First-principles data

tetragonal CuAlCr4S8 in I-4m2, substitutional Cd impurity at the Cr site, 1 out of 8
functional: r²SCAN
remark: doubtful: it includes the strain energy of another functional's geometry
energy of substitution: 2.3 eV

molybdenite (molybdenum disulfide) in P63/mmc, substitutional Nb impurity at the Mo site, 1 out of 8
functional: MACE-MPA-0 (machine-learned potential)
remark: doubtful: it includes the strain energy of another functional's geometry
energy of substitution: -0.2 eV

tetragonal Ta2NbC3 in I4/mmm, substitutional P impurity at the C site (next to 4 Nb and 2 Ta), 1 out of 15
functional: GGA-PBEsol
energy of substitution: 1.6 eV

monoclinic GaAlO3 in Cm, substitutional Ge impurity at the Al site (6-fold site), 1 out of 6
functional: PET-OMat-S (machine-learned potential)
energy of substitution: 4.7 eV

InGa4As5 in Cm, Sb substituting for As (site 2 of 5), 1 in 15
functional: GGA-PBE
energy of substitution: 0.7 eV

B2 ruthenium aluminide, substitutional Au impurity at the Ru site, 1 out of 16
functional: r²SCAN
energy of substitution: -0.2 eV

triclinic ordered AlP0.75Sb0.25 in P1, substitutional S impurity at the P site (site 2 of 3), 1 out of 12
functional: GGA-PBEsol
energy of substitution: 0.0 eV

rhombohedral ordered GaP0.75As0.25 in R-3m, substitutional Si impurity at the As site, 1 out of 4
functional: MACE-MPA-0 (machine-learned potential)
energy of substitution: 0.5 eV

tetragonal TaRe2 in I4/mmm, substitutional Nb impurity at the Re site, 1 out of 18
functional: GGA-PBEsol
remark: doubtful
energy of substitution: -0.8 eV

KIn4 in I4/mmm, Cs substituting for K, 1 in 5
functional: GGA-PBE
energy of substitution: 0.1 eV

trigonal CdZn2Te3 in P3m1, substitutional Au impurity at the Zn site (site 1 of 2), 1 out of 8
functional: r²SCAN
energy of substitution: 1.5 eV

orthorhombic hafnium germanate in Cmmm, substitutional Ga impurity at the Ge site, 1 out of 4
functional: RPBE
remark: doubtful: it includes the strain energy of another functional's geometry
energy of substitution: 0.9 eV

monoclinic ordered Sn0.125Ge0.875 in Cm, substitutional Ga impurity at the Sn site, 1 out of 4
functional: optB86b-vdW
remark: doubtful: it includes the strain energy of another functional's geometry
energy of substitution: -0.2 eV

marcasite-type ruthenium diantimonide, substitutional Sn impurity at the Sb site, 1 out of 16
functional: PET-MAD-S 1.6+D3(BJ) (machine-learned potential)
energy of substitution: 0.4 eV

Sc2TeSe in P3m1, S substituting for Te (site 2 of 3), 1 in 9
functional: r²SCAN
remark: doubtful: it includes the strain energy of another functional's geometry
energy of substitution: -1.6 eV

GeCS4 in I-4, Al substituting for Ge, 1 in 5
functional: WC
remark: doubtful: it includes the strain energy of another functional's geometry
energy of substitution: -0.7 eV

trigonal W2Mo2S7Te in P3m1, substitutional N impurity at the S site (site 5 of 7), 1 out of 21
functional: GGA-PBEsol
remark: doubtful: it includes the strain energy of another functional's geometry
energy of substitution: 1.4 eV

trigonal ordered WSe1.25Te0.75 in P3m1, substitutional I impurity at the Te site (site 2 of 3), 1 out of 9
functional: LDA
remark: doubtful: it includes the strain energy of another functional's geometry
energy of substitution: 0.5 eV

monoclinic ordered TiS0.25Se1.75 in Pm, substitutional As impurity at the Se site (site 7 of 7), 1 out of 28
functional: LDA
remark: doubtful: it includes the strain energy of another functional's geometry
energy of substitution: 1.2 eV

trigonal SnZnSeTe in P3m1, substitutional Cu impurity at the Sn site (3-fold site), 1 out of 8
functional: PET-OMat-S (machine-learned potential)
remark: doubtful: it includes the strain energy of another functional's geometry
energy of substitution: 1.0 eV

zinc-blende indium bismuthide, substitutional Hg impurity at the In site, 1 out of 16
functional: PET-OMat-S (machine-learned potential)
energy of substitution: 0.5 eV

rhombohedral ordered Ga0.5Al1.5O3 in R3, substitutional Si impurity at the Ga site, 1 out of 4
functional: GGA-PBE
remark: doubtful: it includes the strain energy of another functional's geometry
energy of substitution: 1.4 eV

Mo2SeTe3 in P3m1, Bi substituting for Te (site 3 of 3), 1 in 12
functional: LDA
remark: doubtful: it includes the strain energy of another functional's geometry
energy of substitution: 1.4 eV

cubic ordered Zn0.25Cd0.75O in P-43m, substitutional Al impurity at the Zn site, 1 out of 4
functional: GGA-PBEsol
remark: doubtful: it includes the strain energy of another functional's geometry
energy of substitution: -4.2 eV